Calculated properties

Ni(acac)2 adsorbed on bare NiSi(010), in the setting Pnma, whose b is the shortest axis (coverage 0.44 per nm², intact) was studied in vdW-DF2 (remark: the thin slab distorts; the surface is metastable, as it has a lower form), where its shortest bond from adsorbate O to surface Si equals 1.74 Å.
atomic O adsorbed on Si-terminated Mo3Si(110) was studied in rev-vdW-DF2, where its shortest bond from adsorbate O to surface Si equals 1.70 Å and its shortest bond from adsorbate O to surface Mo equals 2.14 Å.
MeOH adsorbed on bare CoSi2(111), ending in a Si-Co-Si trilayer (undissociated, 0.91 molecules/nm²) was studied in r2SCAN+rVV10, where its shortest bond from adsorbate O to surface Si equals 1.91 Å, its largest change in C-O bond length on adsorption equals 0.042 Å, its largest change in O-H bond length on adsorption equals 0.015 Å and its largest change in C-H bond length on adsorption equals -0.008 Å.
Within rev-vdW-DF2, adsorbed CH3O on Si-terminated NiSi2(111) is found to have a shortest bond from adsorbate O to surface Si of 1.65 Å, a C-H bond length within the adsorbate of 1.10 Å and a C-O bond length within the adsorbate of 1.43 Å.
Within r2SCAN+rVV10, acetylacetone (enol) adsorbed on dried amorphous SiO2, with strained, exposed Si and 1.4 free OH per nm² (undissociated, 0.69 molecules/nm²) (remark: one small patch, and a learned potential made the glass; the surface is metastable, as it has a lower form; at best metastable, as a reacted form is lower in r2SCAN+rVV10) is found to have a shortest bond from adsorbate O to surface Si of 1.72 Å, a shortest hydrogen bond (O-H···O, from the adsorbate's H to the acceptor) of 1.47 Å, a largest change in C-O bond length on adsorption of 0.045 Å and a largest change in C-C bond length on adsorption of -0.034 Å.
Within rev-vdW-DF2, acac adsorbed on Co/Si-terminated CoSi(100) (acac: acetylacetonate) is found to have a shortest bond from adsorbate O to surface Si of 1.71 Å, a shortest bond from adsorbate C to surface Co of 2.10 Å, a longest C-C bond length within the adsorbate of 1.51 Å and a longest C-O bond length within the adsorbate of 1.41 Å.
Hacac adsorbed on Si-terminated MnP-type RhSi(011) (axes b < a < c) (Hacac: acetylacetone (enol)) was studied in rev-vdW-DF2, where its shortest bond from adsorbate O to surface Si equals 1.71 Å, its shortest bond from adsorbate C to surface Si equals 1.97 Å, its longest C-C bond length within the adsorbate equals 1.52 Å and its longest C-O bond length within the adsorbate equals 1.43 Å.
Within rev-vdW-DF2, SiCl2OH adsorbed on Si-terminated t-MoSi2(112) is found to have a shortest bond from adsorbate O to surface Si of 1.84 Å, a shortest bond from adsorbate Si to surface Mo of 2.48 Å, a shortest bond from adsorbate Si to surface Si of 2.66 Å, a O-H bond length within the adsorbate of 0.98 Å, a O-Si bond length within the adsorbate of 1.83 Å and a Si-Cl bond length within the adsorbate of 2.10 Å.
Within r2SCAN+rVV10, amorphous Si3N4 with 4.3 NH2 and 4.3 NH per nm², with adsorbed OH (undissociated, 0.86 molecules/nm²) (remark: one small patch, and a learned potential made the glass; the surface is metastable, as it has a lower form; a bond of the surface opens) is found to have a shortest bond from adsorbate O to surface Si of 1.66 Å, a shortest hydrogen bond (N-H···O, from the surface's H to the acceptor) of 2.00 Å and a largest change in O-H bond length on adsorption of -0.003 Å.
Within r2SCAN+rVV10, Si(OEt)4 adsorbed on bare Si(100), with buckled dimers (p(2×2)) (undissociated, 0.85 molecules/nm²) (remark: at best metastable, as a reacted form is lower in r2SCAN+rVV10) is found to have a shortest bond from adsorbate O to surface Si of 1.87 Å, a largest change in Si-O bond length on adsorption of 0.096 Å, a largest change in C-O bond length on adsorption of 0.074 Å and a largest change in C-C bond length on adsorption of -0.012 Å.
SiI3OC(CH3)(CHC(CH3)(O)) adsorbed on Si-terminated PtSi(011) (axes b < a < c) was studied in rev-vdW-DF2 (remark: a lower, chelated state may have been missed), where its shortest bond from adsorbate O to surface Si equals 1.67 Å, its shortest bond from adsorbate C to surface Si equals 1.98 Å, its longest C-C bond length within the adsorbate equals 1.52 Å, its longest C-O bond length within the adsorbate equals 1.45 Å, its O-Si bond length within the adsorbate equals 1.63 Å and its longest Si-I bond length within the adsorbate equals 2.48 Å.